B6 Ra1 (space group Pm-3m) by DFT-r2SCAN => formation energy -0.41 eV/atom
Bi1 Ca3 N1 (space group P63/mmc) by r2SCAN+rVV10 => density 4.81 g/cm³, energy above competing phases 15 meV/atom, cohesive energy 4.04 eV/atom
Lu3 O1 Zr1 (space group Pm-3m) by r2SCAN+rVV10 => formation energy -1.18 eV/atom
PbMg2GeN4 (space group Pmn21) by DFT-HSE06 => computed least direct gap 1.80 eV